Computed values

1. Bi4AsTe4I [C2/m], +3% biaxial strain in the (100) plane, other dimensions held: PBE+D3 strain-induced change in total energy 15.80 meV atom⁻¹, average in-plane normal stress (+ tensile, − compressive) 2.289 GPa
2. BaSrTi2O6 [Imm2], +0.75% biaxial strain in the (001) plane: MACE-MPA-0 (machine-learned potential) strain-induced change in total energy 1.446 meV atom⁻¹, average in-plane normal stress (+ tensile, − compressive) 2.355 GPa
3. tetragonal Mn₃AgN [P-4m2], -1% biaxial strain in the (001) plane: MACE-MPA-0 (machine-learned potential) (remark: doubtful) strain-induced change in total energy 1.540 meV atom⁻¹, average in-plane normal stress (+ tensile, − compressive) -2.026 GPa
4. trigonal PdNiIn₃ [P3m1], -0.75% uniaxial strain along [0001]: DFT (PBEsol) (remark: doubtful) strain-induced change in total energy 0.668 meV atom⁻¹
5. SnSi2 [Cm], +3.6% uniaxial strain along [100]: GFN1-xTB (tight binding) strain-induced change in total energy 9.013 meV atom⁻¹, longitudinal stress in uniaxial tension (+) or compression (−) 3.240 GPa
6. tetragonal Hf₂Zr₄Ni₃Pt₃Ge₆ [P-4m2], +0.75% shear strain between [100] and [001]: PET-OMat-S (machine-learned potential) strain-induced change in total energy 0.229 meV atom⁻¹, τ_shear 0.537 GPa
7. WVO4 [Cmmm], -2.4% uniaxial strain along [100]: MACE-MPA-0 (machine-learned potential) (remark: doubtful: it relaxed to a cell whose proportions differ from the given one's by over 8%) strain-induced change in total energy 7.305 meV atom⁻¹, longitudinal stress in uniaxial tension (+) or compression (−) -8.460 GPa
8. α-silicon nitride, -3% biaxial strain in the (0001) plane: PET-OMAD-S+D3(BJ) (machine-learned potential) strain-induced change in total energy 27.09 meV atom⁻¹, average in-plane normal stress (+ tensile, − compressive) -13.80 GPa
9. trigonal Mo₃CrS₄Se₄ [P3m1], +0.8% uniaxial strain along [11-20]: GFN1-xTB (tight binding) (remark: doubtful: it relaxed to a cell whose proportions differ from the given one's by over 8%) strain-induced change in total energy 0.387 meV atom⁻¹, longitudinal stress in uniaxial tension (+) or compression (−) 0.876 GPa
10. hexagonal rubidium graphite [P6/mmm], +1% uniaxial strain along [0001]: SevenNet-l3i5 (machine-learned potential) strain-induced change in total energy 0.131 meV atom⁻¹, longitudinal stress in uniaxial tension (+) or compression (−) 0.298 GPa
11. zinc-blende SiGe, -2.25% biaxial strain in the (001) plane, other dimensions held: Tersoff (force field) strain-induced change in total energy 14.18 meV atom⁻¹, average in-plane normal stress (+ tensile, − compressive) -4.979 GPa
12. hexagonal titanium dioxide [P6₂22], -1.5% biaxial strain in the (11-20) plane: GFN1-xTB (tight binding) strain-induced change in total energy 1.926 meV atom⁻¹, average in-plane normal stress (+ tensile, − compressive) -1.190 GPa